According to r2SCAN, strontium niobium fluoride (SrNbF$_6$) (space group R$\bar{3}$m) has a field gradient Vzz (Sr) of 0.58 ×10²¹ V/m², a field gradient's asymmetry (Sr) of 0.00, a quadrupole coupling size (Sr) of 4.28 MHz, a highest NQR line (Sr) of 0.713 MHz, a field gradient Vzz (Nb) of -13.7 ×10²¹ V/m² and a field gradient's asymmetry (Nb) of 0.00.

At the r2SCAN level, CsNi(CN)2Br (space group I4/mmm) shows a field gradient Vzz (N) of -5.64 ×10²¹ V/m², a field gradient's asymmetry (N) of 0.18, a quadrupole coupling size (N) of 2.79 MHz, a highest NQR line (N) of 2.22 MHz, a field gradient Vzz (Br) of 18.8 ×10²¹ V/m² and a field gradient's asymmetry (Br) of 0.00.

According to r2SCAN, the Hf-Co-In compound Hf$_2$CoIn (space group C2/m) has a field gradient Vzz (Co) of 6.74 ×10²¹ V/m², a field gradient's asymmetry (Co) of 0.76, a quadrupole coupling size (Co) of 68.4 MHz, a highest NQR line (Co) of 13.8 MHz, a field gradient Vzz (In) of -19.5 ×10²¹ V/m² and a field gradient's asymmetry (In) of 0.10.

According to r2SCAN, scandium iron telluride (Sc$_5$Fe$_2$Te$_2$) (space group Cmcm) has a field gradient Vzz (Te) of 6.40 ×10²¹ V/m² and a field gradient's asymmetry (Te) of 0.28.